Simulation summary

At the HSE06 level, MgCdTe2 (space group Cm) shows a calculated smallest direct gap of 2.281 eV. At the HSEsol level, monoclinic Ca2LaSbO6 (space group P2_1/c) shows a calculated smallest direct gap of 5.638 eV. At the r²SCAN level, trigonal Sr3PbSn2O9 (space group P-3m1) shows a calculated smallest direct gap of 1.167 eV. According to HSE06, monoclinic ZnSb2SeSCl2 (space group Cm) (in the HgSb2SeSCl2 lattice) has a calculated smallest direct gap of 1.326 eV and a median energy of the optical transitions of 3.798 eV.